DFT results

compound & space group & case & method & result \\
\hline
RuSe & P4/nmm & - & r²SCAN+rVV10 & mean Bader basin volume (Ru) 17.4 Å³; mean Bader basin volume (Se) 23.5 Å³ \\
Cs$_2$PuV$_3$F$_{12}$ & C2/m & - & r²SCAN+U & calculated band gap with spin-orbit coupling 0.00 eV \\
KTl$_2$NpF$_8$ & I$\bar{4}$m2 & - & DFT-r2SCAN & calculated least direct gap 0.59 eV; calculated band gap with spin-orbit coupling 0.57 eV \\
MnGeF$_4$ & C2/c & - & r²SCAN+U & mean electron effective mass 1.60 electron masses \\
CaLaB$_{12}$ & P4/mmm & - & DFT-r2SCAN & calculated band gap 0.0 eV \\
C7H7N3O2S & P-1 & - & r²SCAN+rVV10 & field gradient Vzz (S) 20.9 ×10²¹ V/m²; field gradient's asymmetry (S) 0.51; quadrupole coupling size (S) 35.0 MHz; highest NQR line (S) 18.2 MHz \\
AgCo(SeO$_4$)$_2$ & C2/m & - & r²SCAN+U & Neel temperature 91 K; mean field temperature 145 K; Curie Weiss temperature -54 K; magnon bandwidth 105 meV; fastest magnon speed 19 km/s; slowest magnon speed 2.9 km/s \\
LaNi$_2$Au$_3$ & P6/mmm & - & DFT-r2SCAN & field gradient Vzz (La) 9.00 ×10²¹ V/m²; field gradient's asymmetry (La) 0.00; quadrupole coupling size (La) 44.8 MHz; highest NQR line (La) 9.60 MHz; field gradient Vzz (Ni) -0.90 ×10²¹ V/m²; field gradient's asymmetry (Ni) 0.00 \\
Ba$_2$Rh$_3$IrSb$_4$ & P$\bar{4}$m2 & 121Sb Mössbauer spectroscopy & DFT-r2SCAN & mean isomer shift against InSb 1.18 mm/s \\
dolomite-type SrMg(CO$_3$)$_2$ & - & - & DFT-r2SCAN & electron mass (in the ab plane) 1.3 m_e; electron mass (along c) 2.4 m_e \\
Sr$_3$CrN$_3$ & P6$_3$/m & - & DFT-r2SCAN & quadrupole coupling size (Cr) 48.0 MHz; highest NQR line (Cr) 24.0 MHz; field gradient Vzz (N) 3.99 ×10²¹ V/m²; field gradient's asymmetry (N) 0.35; quadrupole coupling size (N) 1.97 MHz; highest NQR line (N) 1.65 MHz \\
C$_6$H$_{10}$N$_4$ & P2$_1$/c & - & r²SCAN+rVV10 & electron mass (along b) 0.90 m_e; electron mass (along c) 3.9 m_e \\